Simulation summary

rev-vdW-DF2 predicts that the bond scission of adsorbed CNC(CH3)NCHO that gives CHNC(CH3)NC* and O* on iridium (111) (remark: this method missed its lab check) has an activation barrier from the adsorbed reactant of 1.03 eV. LAK on r2SCAN geometries predicts that a Ga atom (neighbours O at 1.82, 1.85 and 1.89 Å; H at 1.56 Å; nearest metal Ga at 2.97 Å; 1.56 Å from the defect) at interstitial H (charge -1; as H on metal; nearest metals Ga at 1.6 Å, Zn at 2.1 Å, Ga at 2.6 Å, Zn at 2.7 Å and Ga at 3.1 Å) in amorphous multicomponent oxide with In, Ga and Zn cations in a mole ratio of 1:1:2 (remark: such values missed their lab check; a learned potential made the glass; usually not the lowest form at this charge) has a quadrupole coupling C_Q of ⁷¹Ga of -16.0 MHz and a field-gradient asymmetry η of 0.38.